Computed values

[rVV10] monoclinic PdTaTe2 in P2_1/c, No. 14, two-dimensional (2D) nanosheet, 2-layer stack (remark: doubtful): density of states within about 0.2 eV of the Fermi level = 0.489 states/eV per atom
[rVV10] tetragonal FeMnS2 in P-4m2, No. 115 (remark: doubtful): lowest optical phonon at the zone centre (negative if imaginary) = 177.9 cm⁻¹
[r2SCAN+SOC] tetragonal BiInMgSn in P4mm, No. 99 (remark: doubtful): mean Fermi velocity = 8.539 10⁵ m/s
[rSCAN] tetragonal CoFe14Ni in I4/mmm, No. 139: formation energy = -0.1 eV per atom
[vdW-DF3-opt1] orthorhombic Al3Ti2Zn(100) surface in Cmmm, No. 65, 3.8 Å slab: work function = 4.3 eV
[HSE06] tetragonal CaGa2PdPt in I-4m2, No. 119: density of states within about 0.4 eV of the Fermi level = 0.404 states/eV per atom
[GGA-PBEsol] orthorhombic La4PdSn3 in Pmm2, No. 25, neutral vacant Sn site (site 3 of 3), calculated in a cell of 32 atoms: density of states within about 0.4 eV of the Fermi level = 0.980 states/eV per atom
[GGA-PBEsol] monoclinic FeLa4NiO8 in C2/m, No. 12: formation energy = -2.7 eV per atom